Simulation summary

formula  symmetry  functional  remark  result
potassium osmium fluoride (KOsF₈)  P4/nmm  r2SCAN meta-GGA  -  calculated band gap 1.40 eV
La2CoRh4P3  P-4m2  r2SCAN meta-GGA  -  net moment 0.25 μB/atom
A-site-ordered spinel CuInCr₄Se₈  -  r2SCAN meta-GGA  -  band centre from the valence band top (filled shells, Cr 3d) -2.28 eV; electrons per atom (filled shells, Se 4p) 4.6; band centre from the valence band top (filled shells, Se 4p) -3.11 eV
La4CoAu2  C2/m  r2SCAN meta-GGA  metallic, and in good metals electrons carry most of the heat  bulk over shear modulus 3.88; longitudinal sound speed 2.74 km/s; transverse sound speed 1.20 km/s; mean sound speed 1.35 km/s; Debye temperature 131 K; minimum lattice thermal conductivity 0.30 W/(m K)
ZrPdGa intermetallic  Pnma  r2SCAN meta-GGA  -  states at the Fermi level 0.40 per eV per atom
Y4SnS2  Cmcm  r²SCAN+rVV10  -  elastic constant (C44) 33.3 GPa; elastic constant (C55) 47.5 GPa; elastic constant (C66) 69.8 GPa
barium palladium zirconium telluride (BaPdZrTe₃)  P2₁/m  r²SCAN+rVV10  -  quadrupole coupling size (Pd) 32.5 MHz; highest NQR line (Pd) 9.39 MHz; field gradient Vzz (Zr) -4.12 ×10²¹ V/m²; field gradient's asymmetry (Zr) 0.41; quadrupole coupling size (Zr) 17.5 MHz; highest NQR line (Zr) 5.10 MHz
Cs2AgSrF6  I4/mmm  r²SCAN shifted to the HSE06 gap  -  refractive index at long wavelengths 1.57; electronic permittivity 2.47; refractive index at 589 nm 1.61; birefringence at long wavelengths 0.051; birefringence at 589 nm 0.060; onset of direct absorption at 1 per μm 2.66 eV